r2SCAN+rVV10 predicts that pyrite-type MnTe₂ (space group Pa-3) has a rms displacement along one axis at 0 K (Mn) of 0.052 Å and a rms displacement along one axis at 0 K (Te) of 0.040 Å. r2SCAN predicts that Ca₃Lu₄O₉ (space group R3) has a rms displacement along one axis at 0 K (Ca) of 0.049 Å, a rms displacement along one axis at 0 K (Lu) of 0.029 Å and a rms displacement along one axis at 0 K (O) of 0.058 Å. r2SCAN gives BiPdSbO₆ (space group P-31c) a rms displacement along one axis at 0 K (Bi) of 0.032 Å, a rms displacement along one axis at 0 K (Pd) of 0.030 Å, a rms displacement along one axis at 0 K (Sb) of 0.030 Å and a rms displacement along one axis at 0 K (O) of 0.056 Å. r2SCAN predicts that Zr2TaC2 (space group C2/c) has a rms displacement along one axis at 0 K (Zr) of 0.033 Å, a rms displacement along one axis at 0 K (Ta) of 0.026 Å and a rms displacement along one axis at 0 K (C) of 0.051 Å. r2SCAN predicts that SrSc₂F₈ (space group C2/m) has a rms displacement along one axis at 0 K (Sr) of 0.042 Å, a rms displacement along one axis at 0 K (Sc) of 0.041 Å and a rms displacement along one axis at 0 K (F) of 0.060 Å. r2SCAN predicts that BaCr2As2 (space group I4/mmm) has a rms displacement along one axis at 0 K (Ba) of 0.041 Å, a rms displacement along one axis at 0 K (Cr) of 0.047 Å and a rms displacement along one axis at 0 K (As) of 0.044 Å. r2SCAN predicts that Ta₄NiP (space group P4/mcc) has a rms displacement along one axis at 0 K (Ta) of 0.028 Å, a rms displacement along one axis at 0 K (Ni) of 0.035 Å and a rms displacement along one axis at 0 K (P) of 0.042 Å. r2SCAN+U predicts that alpha-Ni₂P₂O₇ has a rms displacement along one axis at 0 K (Ni) of 0.040 Å, a rms displacement along one axis at 0 K (P) of 0.038 Å and a rms displacement along one axis at 0 K (O) of 0.056 Å. r2SCAN gives PdBe₅ (space group F-43m) a rms displacement along one axis at 0 K (Pd) of 0.032 Å and a rms displacement along one axis at 0 K (Be) of 0.064 Å. r2SCAN+rVV10 predicts that CrSb₂S₆ (space group C2/m) has a rms displacement along one axis at 0 K (Cr) of 0.042 Å, a rms displacement along one axis at 0 K (Sb) of 0.038 Å and a rms displacement along one axis at 0 K (S) of 0.053 Å. r2SCAN predicts that Cs₂ZnH₄ (space group Pnma) has a rms displacement along one axis at 0 K (Cs) of 0.051 Å, a rms displacement along one axis at 0 K (Zn) of 0.055 Å and a rms displacement along one axis at 0 K (H) of 0.167 Å. r2SCAN+rVV10 predicts that Cs₂MoSe₄ (space group Pnma) has a rms displacement along one axis at 0 K (Cs) of 0.051 Å, a rms displacement along one axis at 0 K (Mo) of 0.040 Å and a rms displacement along one axis at 0 K (Se) of 0.055 Å. r2SCAN+rVV10 predicts that GdOBr (space group P4/nmm) has a rms displacement along one axis at 0 K (Gd) of 0.032 Å, a rms displacement along one axis at 0 K (O) of 0.053 Å and a rms displacement along one axis at 0 K (Br) of 0.047 Å. r2SCAN gives Co₂AlSi₂ (space group P-3m1) a rms displacement along one axis at 0 K (Co) of 0.037 Å, a rms displacement along one axis at 0 K (Al) of 0.048 Å and a rms displacement along one axis at 0 K (Si) of 0.047 Å. r2SCAN+rVV10 predicts that CsKSiSeS2 (space group C2/m) has a rms displacement along one axis at 0 K (Cs) of 0.051 Å, a rms displacement along one axis at 0 K (K) of 0.070 Å, a rms displacement along one axis at 0 K (Si) of 0.053 Å, a rms displacement along one axis at 0 K (Se) of 0.054 Å and a rms displacement along one axis at 0 K (S) of 0.061 Å. r2SCAN+U predicts that Fe₂Pt₂O₇ (space group Fd-3m) has a rms displacement along one axis at 0 K (Fe) of 0.044 Å, a rms displacement along one axis at 0 K (Pt) of 0.023 Å and a rms displacement along one axis at 0 K (O) of 0.051 Å. r2SCAN predicts that Ta₈W (space group I4/mmm) has a rms displacement along one axis at 0 K (Ta) of 0.029 Å and a rms displacement along one axis at 0 K (W) of 0.027 Å. r2SCAN gives FeSi2 (space group Cmce) a rms displacement along one axis at 0 K (Fe) of 0.034 Å and a rms displacement along one axis at 0 K (Si) of 0.043 Å. r2SCAN gives Cs₂Mo₃O₁₀ (space group C2/c) a rms displacement along one axis at 0 K (Cs) of 0.051 Å, a rms displacement along one axis at 0 K (Mo) of 0.041 Å and a rms displacement along one axis at 0 K (O) of 0.073 Å. r2SCAN predicts that PbZrS₃ (space group Pnma) has a rms displacement along one axis at 0 K (Pb) of 0.044 Å, a rms displacement along one axis at 0 K (Zr) of 0.042 Å and a rms displacement along one axis at 0 K (S) of 0.053 Å. r2SCAN gives CuScS₂ (space group P3m1) a rms displacement along one axis at 0 K (Cu) of 0.051 Å, a rms displacement along one axis at 0 K (Sc) of 0.048 Å and a rms displacement along one axis at 0 K (S) of 0.049 Å. r2SCAN+U gives Ca₂CrNbO₆ (space group P2₁/c) a rms displacement along one axis at 0 K (Ca) of 0.048 Å, a rms displacement along one axis at 0 K (Cr) of 0.035 Å, a rms displacement along one axis at 0 K (Nb) of 0.031 Å and a rms displacement along one axis at 0 K (O) of 0.055 Å. r2SCAN+rVV10 gives AgSH (space group Aem2) a rms displacement along one axis at 0 K (Ag) of 0.056 Å, a rms displacement along one axis at 0 K (H) of 0.166 Å and a rms displacement along one axis at 0 K (S) of 0.068 Å. r2SCAN gives LuCu₂Si₂ (space group I4/mmm) a rms displacement along one axis at 0 K (Lu) of 0.032 Å, a rms displacement along one axis at 0 K (Cu) of 0.043 Å and a rms displacement along one axis at 0 K (Si) of 0.046 Å.